DFT results

When MoCl5 adsorbed on a full inhibitor layer of trimethoxy(propyl)silane (bound by Si(nPr)(OMe)3 + H* → SiC5H13O2* + CH4O; 2.0 per nm²) on amorphous TiO₂ with 4.1×10¹⁴ OH/cm² (lateral cell area: 1.46 nm²) is calculated with transition-state theory on optB88-vdW//r2SCAN+rVV10 (remark: not checked against measurements; one patch of a glass that a learned potential made; with estimated vibrations), the Ea(molecular desorption, 400 °C) in the Arrhenius rate law is 0.83 eV, the log10 of the molecular desorption rate constant in s⁻¹ at 250 °C is 8.6, the log10 of the molecular desorption rate constant in s⁻¹ at 400 °C is 10.4 and the log10 of the molecular desorption rate constant in s⁻¹ at 550 °C is 11.5.
We ran RPBE on rescaled r2SCAN geometries on a freestanding 0.65-nm-diameter nanowire oriented along the [100] direction of cubic Ir (space group No. 225) (9 atoms in one repeat length) (remark: not checked against measurements) and found that its formation energy per atom relative to the parent bulk crystal at 0 K is 1.657 eV atom⁻¹ and its surface excess energy based on nominal area at 0 K is 2.97 J/m^2.
When the gas-phase reaction HF + Si(NH2)3 → H + SiF(NH2)3 (second reactant: a molecular model of a K centre, which is a threefold Si with an unpaired electron; surface modeled: silicon nitride) is calculated with CCSD(T)//ωB97X-D3(BJ) (remark: not checked against measurements), the ΔrH(298 K) is -124.6 kJ/mol.
When a Na-for-Zr substitution (Na_Zr) in rhombohedral ordered PbZr₀.₅Ti₀.₅O₃ (space group No. 160) is calculated with DFT-HSE06 (remark: this charge state isn't settled), the nearest-neighbour distance dNN of Na (neighbour: O), charge -3 is 2.16 Å and the Na displacement from the ideal lattice site, charge state -3 is 0.14 Å.
We ran RPBE on the Rh atom adsorbed on the mixed Rh–Si termination of MnP-type RhSi(101) (surface atoms displaced to the lowest-energy structure found in the as-cut cell) (remark: the same calculation in r2SCAN missed its lab check on pure metals' adatoms) and found that its Em (∥ [010]) is 1.25 eV, its sum of formation and migration energies for diffusion along [010], stoichiometric composition at 300 °C is 2.23 eV, its migration barrier perpendicular to [010] is 1.40 eV and its sum of formation and migration energies for diffusion across [010], stoichiometric composition at 300 °C is 2.39 eV.
We ran LAK on r2SCAN geometries on an O atom (bonded to 2 Ga and 2 Zn; 3.71 Å from the defect) at interstitial H (charge -1; as a hydroxyl; nearest metals Ga at 2.4 Å, In at 2.5 Å, In at 2.6 Å, In at 2.8 Å and Ga at 3.0 Å) in low-density a-InGaZnO₄ (ρ = 4.75 g/cm³) (remark: such values missed their lab check; a learned potential made the glass; it may ionize in a larger cell; metals trap two of the electrons, and in HSE06 such forms are almost never as stable as charge +1) and found that its ¹⁷O quadrupolar coupling constant C_Q is -2.81 MHz.
When the reaction La* + TMEDA(g) → La(TMEDA)* (TMEDA = tetramethylethylenediamine) at a top La atom (originally bonded to 9 F) on (0001) LaF₃ (lateral cell area of 1.33 nm²) is calculated with rev-vdW-DF2//r2SCAN+rVV10 (remark: not checked against measurements), the energy change on ligand uptake is -1.15 eV.
When the gas-phase reaction Al(N(CH3)2)2(hfac) → Al(CH3NCH2)(hfac) + HN(CH3)2 (hfac: hexafluoroacetylacetonate) is calculated with RPBE//PBE0-D3(BJ) (remark: not checked against measurements), the ΔrH(298 K) is 231.2 kJ/mol.